{"formula": "Si₂H₆(ads) → SiH₃SiH₂(ads) + H(ads) on Mo(110) at a (CH₃)₃CN precoverage of 2.9 nm⁻²", "case": "simulation cell of 1.75 nm² in the surface plane", "xc": "optB88-vdW//rev-vdW-DF2", "remark": "not checked against measurements; it may split as it lands; an adsorbed state may be short-lived", "reaction energy (each species adsorbed separately) [eV]": -2.44}
{"formula": "step in which adsorbed CH₂C(C)C(C)CHO and adsorbed O react to give adsorbed CH₂C(C)C(C)CO and adsorbed OH on Ru(0001)", "xc": "r2SCAN+rVV10//rev-vdW-DF2", "remark": "not checked against measurements", "reaction energy (each species adsorbed separately) [eV]": 0.97}
{"formula": "the reaction CH3C(O)2CHC(CH3)O* → CH3C(O)2CHC(CH2)O* + H* on Rh(211)", "xc": "RPBE//rev-vdW-DF2", "remark": "not checked against measurements", "reaction energy (each species adsorbed separately) [eV]": -0.29}
{"formula": "amorphous SiO₂ surface bearing 4.1 OH groups per nm²", "case": "reaction O-H* + SiMe2(NMe2)2 → O-SiMe2(NMe2)* + HNMe2 (SiMe2(NMe2)2 = bis(dimethylamino)dimethylsilane), lateral cell area: 1.45 nm²", "xc": "HSE06-D3(BJ)//r2SCAN+rVV10", "remark": "not checked against measurements; one patch of a glass that a learned potential made; the slab has a lower form", "reaction energy (from the separated reactants to the adsorbed products) [eV]": -1.67, "reaction energy (from the separated reactants to the separated products) [eV]": -1.25, "desorption energy of the gaseous product [eV]": 0.41}